LaZnPb(0001) slab (space group P6₃/mmc, no. 194); r²SCAN; work function Φ 1.95 eV
Zr₅TaSi₄(211) slab (space group P4/m, no. 83); r2SCAN+rVV10; work function Φ 3.91 eV
Li₃Ag₃Sn(112̄0) slab (space group P6₃/m, no. 176); r2SCAN+rVV10; surface energy σ 0.87 J m-2
ZrNbP (space group Pnma, no. 62); r²SCAN; bulk modulus B0 180 GPa